PBE+rVV10L run on ZrTiSi2 [Pmn21] finished: DOS near E_F (about ±0.2 eV) = 0.290 states/eV per atom